First-principles data

DFT-r2SCAN predicts that the zirconium–magnesium complex (ZrAl–MgAl) in α-Al₂O₃ (in its lowest form at each charge) (remark: the supercell may bias an open shell's anisotropy; not checked against measurements) has a slope of the formation energy with tensile biaxial strain in the (001) plane (charge -1, Fermi level at the valence band top) of -542 meV/%, a slope of the formation energy with tensile strain under uniaxial stress along [100] (charge -1, Fermi level at the valence band top, minimum over orientations) of -209 meV/% and a slope of the formation energy with tensile strain under uniaxial stress along [100] (charge -1, Fermi level at the valence band top, maximum over orientations) of -177 meV/%.
DFT-r2SCAN gives Zr on Hf's site next to interstitial Cu in monoclinic HfO2 (P21/c) (in its lowest form at each charge) (remark: the supercell may bias an open shell's anisotropy; not checked against measurements) a slope of the formation energy with tensile biaxial strain in the (001) plane (charge +2, Fermi level at the valence band top) of -128 meV/% and a slope of the formation energy with tensile strain under uniaxial stress along [100] (charge +2, Fermi level at the valence band top) of -36 meV/%.
DD-r²SCAN predicts that Re on Mg's site in MgO (Fm-3m) (in its lowest form at each charge) (remark: the supercell may bias an open shell's anisotropy; not checked against measurements) has a slope of the formation energy with tensile biaxial strain in the (001) plane (charge +1, Fermi level at the valence band top, minimum over orientations) of -81 meV/%, a slope of the formation energy with tensile biaxial strain in the (001) plane (charge +1, Fermi level at the valence band top, maximum over orientations) of -51 meV/%, a slope of the formation energy with tensile strain under uniaxial stress along [110] (charge +1, Fermi level at the valence band top, minimum over orientations) of -38 meV/% and a slope of the formation energy with tensile strain under uniaxial stress along [110] (charge +1, Fermi level at the valence band top, maximum over orientations) of -24 meV/%.
DD-r²SCAN predicts that the strontium–niobium complex (SrZr–NbZr) in monoclinic ZrO₂ (in its lowest form at each charge) (remark: the pair may not be bound; the supercell may bias an open shell's anisotropy; not checked against measurements) has a slope of the formation energy with tensile biaxial strain in the (001) plane (charge -3, Fermi level at the valence band top) of -365 meV/% and a slope of the formation energy with tensile strain under uniaxial stress along [100] (charge -3, Fermi level at the valence band top) of -208 meV/%.